First-principles data

La3Pd4Al7 in C2/m
functional: DFT (r2SCAN)
permittivity at 633 nm (ε1): -8.1
permittivity at 633 nm (ε2): 20

W2Ti in #69
functional: DFT (r2SCAN)
permittivity at 633 nm (ε1): -1.1
permittivity at 633 nm (ε2): 23

CuCa2Sb2 in #36
functional: r2SCAN+rVV10
permittivity at 633 nm (ε1): 6.3
permittivity at 633 nm (ε2): 3.2

Pd2TaTi in #123
functional: DFT (r2SCAN)
permittivity at 633 nm (ε1): -11
permittivity at 633 nm (ε2): 17